amorphous InGaZnO4 of low density (4.75 g/cm³), O atom (bonded to 1 In and 2 Zn; 3.10 Å from the defect) at interstitial H (charge +1; as a hydroxyl; nearest metals In at 2.6 Å, In at 2.7 Å, Zn at 3.0 Å, Zn at 3.6 Å and Zn at 3.8 Å); HSE06 on r²SCAN geometries (remark: such values missed their lab check; a learned potential made the glass); NQCC C_Q for ¹⁷O: 4.70 MHz